Simulation summary

* tetragonal Mn2FeCo2 (I4/mmm): phonons alone in PBEsol, with the spins held in order, at 300 K phonon-limited resistivity at 300 K 24.86 μΩ cm, phonon-limited mean free path of electrons at 300 K 14.0 nm